First-principles data

Si(100)-(2×1), with one H on each dimer atom, reaction Si-H* + HfCp2Me2 → Si-Hf(C5H5)2Me* + CH4 (HfCp2Me2 = bis(cyclopentadienyl)dimethylhafnium), 1.18 nm² cell | r2SCAN+rVV10 (remark: this method missed its lab check on barriers) | activation barrier from the adsorbed state: 0.94 eV | energy of the transition state with respect to the separated reactants: 0.42 eV
SiOCH model surface of methylated a-SiO2 (2.8 Si-CH3/nm², 1.4 OH/nm²), reaction O-H* + SiH(NMe2)3 → O-Si(NMe2)3* + H2 (SiH(NMe2)3 = tris(dimethylamino)silane), simulation cell cross-section 1.45 nm² | ωB97M-V//r2SCAN+rVV10 (remark: r2SCAN+rVV10 missed its lab check on barriers; one patch of a glass that a learned potential made; the slab may have a lower form) | activation barrier from the adsorbed state: 1.87 eV | energy of the transition state with respect to the separated reactants: 1.00 eV
Si(001)-(2×1)-H surface, reaction Si3H8(g) + H* → Si2H5* + SiH4(g) (exchange with a surface group; the molecule's Si atom gives one of its own H atoms to the leaving group, and takes the surface's) at a surface Ge atom next to Ge, periodic surface cell, 2.36 nm² | ωB97M-V//r2SCAN+rVV10 (remark: not checked against measurements) | activation energy from the adsorbed state: 1.89 eV | E_TS − E(separated reactants): 1.28 eV | reverse barrier height with respect to the products in their adsorbed state: 2.18 eV | overall energy barrier including desorption (largest rise from any state to a later one): 1.89 eV
NH2/NH-terminated β-Si3N4(0001) (6.0 NH2/nm², 6.0 NH/nm²), etch step (*N)2(*NH)Si(SH) + HF(g) → (*N)2(*NH)SiF + H2S(g) (HF replacing SH), supercell cross-section 1.50 nm² | r2SCAN+rVV10 (remark: this method missed its lab check on barriers) | activation energy from the adsorbed state: 1.82 eV | energy of the transition state with respect to the infinitely separated reactants: 1.31 eV | energy barrier for the back reaction from the adsorbed product complex: 2.54 eV